Simulation summary

Task: estimate the optB88-vdW result for SnIn$_{2}$S$_{2}$Te$_{2}$ [R3m].
Answer: V/N 28.5 Å3/atom

Q: What does hybrid DFT (HSE06) give for HfRuCoAl [F$\bar{4}$3m]?
A: The V/N is 14.2 Å3/atom.